H + SiHCl<sub>3</sub> → HCl + SiHCl<sub>2</sub> (abstraction, gas phase); PW6B95-D3(BJ)//ωB97X-D3(BJ) (remark: the same calculation in ωB97M-V missed its lab check on activation energies); activation enthalpy at 298 K relative to the separated reactants on the doublet surface: 59.7 kJ mol⁻¹
gas-phase reaction Mg(OtBu)2 → Mg(OH)(OtBu) + Me2C=CH2; PBE0-D3(BJ) (remark: not checked against measurements); one-step enthalpy of the transition state relative to the reactants at 298 K: 255.1 kJ mol⁻¹; activation entropy ΔS‡ at T = 298 K and p = 1 bar for a single step: 21 J/(mol K)
H + BBr<sub>3</sub> → HBr + BBr<sub>2</sub> (abstraction, gas phase); CCSD(T)//ωB97X-D3(BJ) (remark: the same calculation in ωB97M-V missed its lab check on activation energies; its basis overbinds saddles with such heavy atoms, so the barrier is probably too low); activation enthalpy at 298 K relative to the separated reactants on the doublet surface: 72.0 kJ mol⁻¹
gas-phase reaction Al(CH3CH(CH2)CH3)2(MeCp) → Al(CH3CH(CH2)CH3)(MeCp)(CH3) + CH3CHCH2; optB88-vdW//PBE0-D3(BJ) (remark: the same calculation in ωB97M-V missed its lab check on main-group barriers; a bond opens before this saddle, over an unknown barrier); Eyring activation enthalpy at 298 K (single step): 143.4 kJ mol⁻¹
silylation channel of the gas-phase GeH<sub>4</sub> + Si<sub>2</sub>H<sub>6</sub> reaction leading to GeH<sub>3</sub>SiH<sub>3</sub> + SiH<sub>4</sub>; PBE0-D3(BJ)//ωB97X-D3(BJ) (remark: not checked against measurements); singlet TS enthalpy relative to isolated reactants (T = 298 K): 273.9 kJ mol⁻¹
gas-phase reaction NbF<sub>5</sub> + HI → NbF<sub>4</sub>I + HF; PW6B95-D3(BJ)//ωB97X-D3(BJ) (remark: the same calculation in ωB97M-V missed its lab check on activation energies); singlet TS enthalpy relative to isolated reactants (T = 298 K): 42.6 kJ mol⁻¹
the gas-phase reaction WF6 + H2 → WHF5 + HF; ωB97M-V//PBE0-D3(BJ) (remark: not checked against measurements); one-step barrier height in enthalpy at 298 K with respect to the free reactants: 186.6 kJ mol⁻¹; single-step activation free energy from separated reactants at 298 K and 1 bar: 216 kJ mol⁻¹; single-step activation free energy from separated reactants at 500 K and 1 bar: 237 kJ mol⁻¹; single-step activation free energy from separated reactants at 700 K and 1 bar: 260 kJ mol⁻¹
the gas-phase ligand exchange In(CH3)3 + SiH(CH3)3 → InH(CH3)2 + Si(CH3)4; PW6B95-D3(BJ)//ωB97X-D3(BJ) (remark: not checked against measurements); singlet TS enthalpy relative to isolated reactants (T = 298 K): 125.9 kJ mol⁻¹
gas-phase reaction TiCl4 + SiH4 → TiHCl3 + SiH3Cl; CCSD(T)//PBE0-D3(BJ) (remark: not checked against measurements); one-step barrier height in enthalpy at 298 K with respect to the free reactants: 127.0 kJ mol⁻¹
the gas-phase reaction GeH4 + NH3 → GeH3(NH2) + H2; CCSD(T)//PBE0-D3(BJ) (remark: not checked against measurements; the barrier from the reactants' complex may be much higher); one-step barrier height in enthalpy at 298 K with respect to the free reactants: 221.3 kJ mol⁻¹
silylation channel of the gas-phase SiH(CH<sub>3</sub>)<sub>3</sub> + Si<sub>2</sub>H<sub>6</sub> reaction leading to CH<sub>3</sub>SiH(CH<sub>3</sub>)SiH<sub>3</sub> + SiH<sub>3</sub>CH<sub>3</sub>; PW6B95-D3(BJ)//ωB97X-D3(BJ) (remark: not checked against measurements); singlet TS enthalpy relative to isolated reactants (T = 298 K): 324.5 kJ mol⁻¹
gas-phase reaction BiH2Et → BiH + C2H6; r2SCAN-D4//PBE0-D3(BJ) (remark: not checked against measurements; a structure keeps a stray imaginary mode; the products need a change of spin); one-step enthalpy of the transition state relative to the reactants at 298 K: 140.2 kJ mol⁻¹
gas-phase reaction Cr(hfac)3 + H2O → Cr(OH)(hfac)2 + Hhfac, hfac: hexafluoroacetylacetonato; r2SCAN-D4//PBE0-D3(BJ) (remark: not checked against measurements; the saddle lies below the separated products; the barrier from the reactants' complex may be much higher); one-step barrier height in enthalpy at 298 K with respect to the free reactants: 98.4 kJ mol⁻¹
the gas-phase reaction La(NEt2)3 → LaH(NEt2)2 + EtN=CHMe; CCSD(T)//PBE0-D3(BJ) (remark: not checked against measurements; the saddle lies below the separated products); one-step enthalpy of the transition state relative to the reactants at 298 K: 90.4 kJ mol⁻¹
the gas-phase reaction TiCl3(NEtMe) → TiHCl3 + MeN=CHMe; PBE0-D3(BJ) (remark: not checked against measurements; the saddle lies below the separated products); one-step enthalpy of the transition state relative to the reactants at 298 K: 205.3 kJ mol⁻¹; activation entropy ΔS‡ at T = 298 K and p = 1 bar for a single step: -9 J/(mol K)
the gas-phase reaction SiCl(CH3)3 + cyclo[NHSiH2NHSiH2] → Si(CH3)3(cyclo[NSiH2NHSiH2]) + HCl, second reactant: a molecular model of a silazane ring of two Si; surface modeled: silicon nitride; ωB97M-V//ωB97X-D3(BJ) (remark: not checked against measurements; a structure keeps a stray imaginary mode); singlet TS enthalpy relative to isolated reactants (T = 298 K): 105.6 kJ mol⁻¹